First-principles data

At the MACE-MPA-0 (machine-learned potential) level, TiTa3Co8 (space group P-4m2) (remark: without LO-TO splitting) shows a highest optical phonon frequency at Γ of 349 cm^-1.

According to GGA-PBEsol, Ge3Si3N8 (space group R-3m) (remark: without LO-TO splitting) has a highest optical phonon frequency at Γ of 899 cm^-1.